With r²SCAN+rVV10, we obtain for rhombohedral NbMoS₄ (R3m, no. 160) (periodic 2/2 multilayer) a calculated E_g of 0.00 eV.